{"formula": "an O vacancy with added H near the interface of amorphous Al2O3 on bixbyite In2O3(001)", "case": "0.0 Å into the amorphous Al2O3 from interface 2", "xc": "r2SCAN meta-GGA", "remark": "one site in one model; includes a wider rearrangement of the stack; a lower structure may be missing; the passivant doesn't stay bonded at the defect; not checked against measurements", "binding energy (positive if bound) relative to interstitial H 4.9 Å into the amorphous Al2O3 (Fermi level at the VBM of bixbyite In2O3) [eV]": 0.08, "binding energy (positive if bound) relative to interstitial H 4.9 Å into the amorphous Al2O3 (Fermi level at mid-gap of bixbyite In2O3) [eV]": 0.08}